Computed values

crystal & functional & remark & migration barrier of the pair of substitutional Cu and a vacancy on Ru sites (along [-12-1-3]) [eV] & migration barrier of the pair of substitutional Cu and a vacancy on Ru sites (in the plane, perpendicular to [-12-1-3]) [eV] & migration barrier of the Cu interstitial or interstitialcy (along [-12-1-3]) [eV] & migration barrier of the Cu interstitial or interstitialcy (in the plane, perpendicular to [-12-1-3]) [eV] \\
\hline
Cu diffusion along the (21-31) twin boundary in hcp Ru & PBEsol & the same calculation in r2SCAN missed its lab check & 1.79 & 1.79 & 1.43 & 1.98 \\